Calculated properties

V adatom on VSi2(10-10) (C40 structure, Si-terminated), lowest-energy displacement pattern found for the top atoms in the termination's own unit cell / RPBE (remark: not checked against measurements; its lowest form is Si vacancy plus Si adatom plus V adatom; uses lower magnetic states in which it wasn't relaxed; this form of the face wouldn't be stable in equilibrium) / E_f^eff at 300 °C (relative to stoichiometric bulk) 0.89 eV